Calculated properties

compound  symmetry  method  real part of the relative permittivity at 633 nm  ε_2 at 633 nm
orthorhombic Ir3Zr2Si4  Cmce  DFT (r2SCAN)  5.3  19
monoclinic ZnCuCa3  C2/m  DFT (r2SCAN)  -11  5.9